Calculated properties

Formula & Space group & Case & experimental value & Theory & Remark & Result \\
\hline
barium iron tantalate (Ba2FeTaO6) & P4/mmm & ferromagnetic configuration & - & r2SCAN & - & computed VBM–CBM gap 0.00 eV \\
NaCuS & P4/nmm & - & - & PBEsol & - & electron effective mass 0.11 mₑ \\
MnNi2Cl6 & - & freestanding sheet & - & HSE06 & - & ionisation energy 7.59 eV \\
ordered HgS0.5Se0.5 & P3m1 & under uniaxial strain of -1% in the [0001] direction & - & Stillinger-Weber (force field) & - & minimum optical phonon frequency ω_min at the Γ point (imaginary modes negative) 49.90 cm^-1 \\
wurtzite cadmium sulphide & - & - & - & PET-MAD-S 1.6 (machine-learned potential) & - & minimum optical phonon frequency ω_min at the Γ point (imaginary modes negative) 39.33 cm^-1 \\
TiVGe2 & Pmm2 & +1.5% shear strain between [001] and [010] & - & SevenNet-0 (machine-learned potential) & doubtful: it relaxed to a cell whose proportions differ from the given one's by over 8% & strain energy Es 0.906 meV/atom; shear stress 1.223 GPa \\
MgSnP2C2 & Pmm2 & - & - & PET-OMAD-S (machine-learned potential) & doubtful: it relaxed to a cell whose proportions differ from the given one's by over 8% & mean atomic volume 19.1 Å3/atom \\
Hf3C2 & P63/mmc & pressure: 8 GPa & - & r2SCAN & - & computed VBM–CBM gap 0.00 eV \\
PdB3P3 & Amm2 & - & - & LDA & - & density of electronic states g(E) within roughly 0.2 eV on either side of the Fermi level 0.150 states/eV per atom \\
magnesium dichloride (MgCl2) & - & freestanding sheet & - & AM05 & - & average in-plane Young's modulus Y2D 35.92 N/m \\
ZrPI & - & sheet, +2% biaxial strain in its plane & - & PBE & - & orientationally averaged effective hole mass (harmonic average) 0.367 mₑ \\
Zn2InAl3O8 & Cm & -4.5% (100) biaxial strain, out-of-plane dimension fixed & - & MACE-MPA-0 (machine-learned potential) & - & strain energy Es 64.58 meV/atom; average in-plane stress (tensile positive) -23.89 GPa \\
Sr2HfRuO6 & P4/mmm & -1.5% biaxial strain parallel to (110) & - & PBE & - & density of electronic states g(E) within roughly 0.2 eV on either side of the Fermi level 0.262 states/eV per atom; spin polarisation in the vicinity of the Fermi level -44.78 %; largest on-site spin moment 1.359 μB; strain energy Es 8.074 meV/atom; average in-plane stress (tensile positive) -6.328 GPa \\
Co2WCrO8 & P2 & - & - & SevenNet-l3i5 (machine-learned potential) & without LO-TO splitting & highest Γ-point phonon frequency 840 cm^-1 \\
chromium trichloride (CrCl3) & - & freestanding sheet, both in-plane lattice constants changed by -1.5% & - & PBEsol & - & ionisation energy 6.43 eV \\
ordered GaTe0.25Se0.75 & P3m1 & - & - & PET-OMat-S+D3(BJ) (machine-learned potential) & - & bulk modulus K 30 GPa \\
Li3Zn & Fm-3m & - & - & PBEsol & without LO-TO splitting & highest Γ-point phonon frequency 377 cm^-1 \\
SbAlPAs & Pmn21 & - & - & PET-OMat-S (machine-learned potential) & - & minimum optical phonon frequency ω_min at the Γ point (imaginary modes negative) 47.82 cm^-1 \\
ordered In0.5Ga0.5As & P3m1 & - & In0.5Ga0.5As (alloy, F-43m): band gap 0.72 eV (polycrystal, 300 K, direct, n = 5e16 to 2.5e18 cm-3, photoconductivity) & r²SCAN+SOC & doubtful: the gap is so narrow that the bands may be crossed or inverted & computed VBM–CBM gap 0.07 eV \\
TaNb2AsO10 & Pm & pressure: 8 GPa & - & PET-MAD-S 1.6 (machine-learned potential) & - & mean atomic volume 12.7 Å3/atom \\
LiBiZr2Se6 & Pmm2 & - & - & PBEsol & doubtful & orientationally averaged effective hole mass (harmonic average) 0.632 mₑ \\
ZrMo2NbN4 & Cmmm & - & - & PBE & - & density of electronic states g(E) within roughly 0.2 eV on either side of the Fermi level 0.623 states/eV per atom \\
TaNb3C3 & R3m & +1% biaxial strain parallel to (0001) & - & PBE & - & mean atomic volume 12.7 Å3/atom \\
TiFe2 & C2/m & - & TiFe2 (P63/mmc): formation enthalpy -87.446 kJ/mol (298 K) & PET-OMat-S (machine-learned potential) & not the ground state & E_form -0.20 eV atom⁻¹ \\
ordered Sn0.125Si0.375Ge0.5 & Amm2 & -3% (001) biaxial strain, out-of-plane dimension fixed & - & GFN1-xTB (tight binding) & - & strain energy Es 24.03 meV/atom; average in-plane stress (tensile positive) -5.727 GPa \\
Ge7C5 & R3 & - & - & PBEsol & - & electron effective mass 0.33 mₑ \\
SnGe2SiO8 & Immm & under uniaxial strain of +3% in the [001] direction & - & PBE+D3 & - & computed Eg^dir 1.690 eV \\
calcium pyrotantalate (Ca2Ta2O7) & Fd-3m & - & - & PBE & doubtful: it includes the strain energy of another functional's geometry & E_form -3.11 eV atom⁻¹ \\
LiAgF2 & R-3m & -1% uniaxial strain along [1-100] & - & RPBE & - & mean atomic volume 13.6 Å3/atom \\
ordered Ga0.5Al0.5N & P3m1 & -3% biaxial strain parallel to (0001) & - & GW (G0W0@PBEsol) & - & computed VBM–CBM gap 3.80 eV \\
rocksalt vanadium monocarbide & Fm-3m & - & Young's modulus 422 GPa & PBEsol & - & density of electronic states g(E) within roughly 0.2 eV on either side of the Fermi level 0.544 states/eV per atom; Fermi-surface average of vF 4.802 10⁵ m/s; Hill-averaged Young's modulus 550.1 GPa; C11 701.8 GPa; C12 142.7 GPa; C44 194.8 GPa \\
ScCu2InO4 & C2/m & - & - & MACE-MPA-0 (machine-learned potential) & - & mean atomic volume 13.8 Å3/atom \\